First-principles data

Compound, Symmetry, Theory, Result
CaMnTc2O6, R3, HSE06, calculated smallest direct gap 2.70 eV
Ni2F5, P-1, r²SCAN+U, "largest site-resolved magnetic moment 1.72 μ_B; saturation magnetization 0.45 T; lowest energy among non-FM spin configurations, referenced to FM 3 meV per magnetic atom"